{"formula": "BaRhAsO6", "sg": "P312, No. 149", "xc": "DFT (r2SCAN)", "ΔH_f [eV atom⁻¹]": -1.62}
{"formula": "RhPt2Si", "sg": "C2/m, No. 12", "xc": "r2SCAN-L", "remark": "doubtful: it includes the strain energy of another functional's geometry", "ΔH_f [eV atom⁻¹]": -0.45}
{"formula": "Hf2V2C3N", "sg": "Pmmm, No. 47", "xc": "BEEF-vdW", "ΔH_f [eV atom⁻¹]": -0.75}
{"formula": "Li2PbGeS4", "sg": "I-42m, No. 121", "xc": "hybrid DFT (HSE06)", "ΔH_f [eV atom⁻¹]": -0.89}
{"formula": "Ca2ScO3Cl", "sg": "P4/nmm, No. 129", "xc": "DFT (r2SCAN)", "ΔH_f [eV atom⁻¹]": -3.28}
{"formula": "WMoRu5Cu", "sg": "Amm2, No. 38", "xc": "SevenNet-0 (machine-learned potential)", "ΔH_f [eV atom⁻¹]": -0.04}
{"formula": "BaGa4", "sg": "I4/mmm", "xc": "DFT (r2SCAN)", "ΔH_f [eV atom⁻¹]": -0.51}
{"formula": "InAlPAs", "sg": "R3m, No. 160", "xc": "DFT (LDA)", "ΔH_f [eV atom⁻¹]": -0.36}